| compound | symmetry | system | measured | functional | remark | result |
|---|---|---|---|---|---|---|
| Cu$_{2}$PbCl$_{6}$ | R3, No. 146 | - | - | HSE06+D3(BJ) | doubtful | calculated smallest direct gap 0.882 eV |
| Ga3AlP2Sb2 | R3m | - | - | PBEsol | - | volume 24 Å³ per atom |
| Pb$_{3}$SnO$_{6}$ | R$\bar{3}$, No. 148 | - | - | PBEsol | - | static dielectric constant 48 |
| alpha-magnesium hydride | P4$_{2}$/mnm, No. 136 | at 3 GPa | MgH2 (tetragonal, P42/mnm) at ambient pressure: density = 1.45 g/cm³ (298 K); MgH2 (α, rutile, P42/mnm) at ambient pressure: a = 4.501, c = 3.01 Å | r2SCAN | - | lattice constant a 4.381 Å; lattice constant c 2.958 Å; density 1.540 g/cm³; mean distance to the nearest neighbour 1.887 Å; shortest distance from Mg to its first shell of neighbours 1.887 Å; longest distance from Mg to its first shell of neighbours 1.912 Å |
| CaRhNiSi2 | I-4m2 | -1.2% uniaxial strain along [110] | - | SevenNet-l3i5 (machine-learned potential) | - | energy relative to the unstrained cell 0.849 meV/atom; uniaxial stress, positive in tension -1.447 GPa |
| TaNbSe | P4/nmm | - | - | r2SCAN+D3(BJ) | - | volume 19 Å³ per atom |
| CdHgZn$_{2}$Te$_{4}$ | P$\bar{4}$2m, No. 111 | - | - | PBEsol | - | elastic Debye temperature 179.1 K |
| TiAlGe | P-62m | - | - | LDA | - | density of states within about 0.2 eV of the Fermi level 0.879 states/eV per atom; largest spin moment on one atom 0.000 μB |